Computed values

HSE06@PBE predicts that a film with its surfaces parallel to the (010) planes of ZrO2 (zirconium oxide) (roughly 10 angstroms thick) has an ionization energy of 8.2 eV.